{"compound": "copper titanium telluride (Cu4TiTe4)", "space_group": "I-42m", "method": "PBEsol", "remark": "without LO-TO splitting", "highest Γ-point phonon frequency [cm-1]": 282}
{"compound": "V-Mo compound VMo3", "space_group": "P4/mmm", "method": "PBEsol", "remark": "without LO-TO splitting", "highest Γ-point phonon frequency [cm-1]": 290}
{"compound": "gallium aluminum nitride (GaAl4N5)", "space_group": "Imm2", "system": "+0.5% uniaxial deformation along [100]", "method": "PBEsol", "remark": "without LO-TO splitting", "highest Γ-point phonon frequency [cm-1]": 777}
{"compound": "Ni2PbO4", "space_group": "Fd-3m", "method": "PBEsol", "remark": "doubtful; without LO-TO splitting", "highest Γ-point phonon frequency [cm-1]": 590}
{"compound": "magnesium lead tin sulfide (MgPb3SnS5)", "space_group": "R3m", "system": "-2.4% uniaxial deformation along [0001]", "method": "r²SCAN", "remark": "without LO-TO splitting", "highest Γ-point phonon frequency [cm-1]": 281}
{"compound": "lanthanum indium nitride (LaInN)", "space_group": "P4/nmm", "method": "PBEsol", "remark": "without LO-TO splitting", "highest Γ-point phonon frequency [cm-1]": 479}
{"compound": "HfTi2S6", "space_group": "P-31m", "system": "-1.5% biaxial strain in the (0001) plane, other dimensions held", "method": "PET-MAD-S 1.6+D3(BJ) (machine-learned potential)", "remark": "without LO-TO splitting", "highest Γ-point phonon frequency [cm-1]": 388}
{"compound": "CsScS2O8", "space_group": "P-3m1", "system": "on the lattice of RbScS2O8", "method": "PBEsol", "remark": "without LO-TO splitting", "highest Γ-point phonon frequency [cm-1]": 1249}
{"compound": "SnSe2", "space_group": "R3m", "method": "r2SCAN+D3(BJ)", "remark": "without LO-TO splitting", "highest Γ-point phonon frequency [cm-1]": 227}
{"compound": "Nb9Fe2Ru", "space_group": "C2/m", "system": "+1% biaxial strain in the (001) plane", "method": "PBEsol", "remark": "without LO-TO splitting", "highest Γ-point phonon frequency [cm-1]": 268}
{"compound": "FeIn3", "space_group": "P42/mnm", "system": "on the lattice of RuIn3", "method": "PET-OMat-S (machine-learned potential)", "remark": "without LO-TO splitting", "highest Γ-point phonon frequency [cm-1]": 191}
{"compound": "Fe-Pt-Pd compound Fe3PtPd2", "space_group": "Cmmm", "method": "EAM (force field)", "remark": "without LO-TO splitting", "highest Γ-point phonon frequency [cm-1]": 246}
{"compound": "zinc vanadium oxide (Zn3V2O8)", "space_group": "P-1", "method": "CHGNet 0.3.0 (machine-learned potential)", "remark": "without LO-TO splitting", "highest Γ-point phonon frequency [cm-1]": 835}
{"compound": "SnSi4C5", "space_group": "I-4", "method": "r²SCAN", "remark": "without LO-TO splitting", "highest Γ-point phonon frequency [cm-1]": 829}
{"compound": "indium aluminum gallium antimonide (InAlGa2Sb4)", "space_group": "Amm2", "method": "PBEsol", "remark": "without LO-TO splitting", "highest Γ-point phonon frequency [cm-1]": 309}
{"compound": "AgBSe2", "space_group": "Cc", "system": "pressure: 8 GPa", "method": "r²SCAN", "remark": "without LO-TO splitting", "highest Γ-point phonon frequency [cm-1]": 685}
{"compound": "SnCdSeTe", "space_group": "R-3m", "system": "in the unit cell of PbSnSeTe", "method": "PET-OMat-S (machine-learned potential)", "remark": "without LO-TO splitting", "highest Γ-point phonon frequency [cm-1]": 118}
{"compound": "CuV2Te4", "space_group": "C2/m", "method": "PBEsol", "remark": "without LO-TO splitting", "highest Γ-point phonon frequency [cm-1]": 256}
{"compound": "Sc5Au", "space_group": "C2/m", "method": "PBEsol", "remark": "without LO-TO splitting", "highest Γ-point phonon frequency [cm-1]": 231}
{"compound": "HgZn6S6Se", "space_group": "R3m", "method": "Stillinger-Weber (force field)", "remark": "without LO-TO splitting", "highest Γ-point phonon frequency [cm-1]": 464}
{"compound": "cesium gold arsenide (Cs2AuAs)", "space_group": "Cmcm", "system": "+1.5% biaxial strain parallel to (001), zero out-of-plane strain", "method": "r²SCAN", "remark": "without LO-TO splitting", "highest Γ-point phonon frequency [cm-1]": 196}
{"compound": "strontium cadmium copper oxide (SrCdCu4O6)", "space_group": "Pmm2", "system": "+1.2% isotropic strain within the (001) plane", "method": "PBEsol", "remark": "without LO-TO splitting", "highest Γ-point phonon frequency [cm-1]": 609}
{"compound": "Ni-Au-Ga compound Ni2AuGa", "space_group": "P4/mmm", "system": "-1.2% isotropic strain within the (001) plane", "method": "r²SCAN", "remark": "without LO-TO splitting", "highest Γ-point phonon frequency [cm-1]": 242}
{"compound": "Sc-Li-Zn compound Sc3Li2Zn", "space_group": "P4/mmm", "method": "MACE-MPA-0 (machine-learned potential)", "remark": "without LO-TO splitting", "highest Γ-point phonon frequency [cm-1]": 325}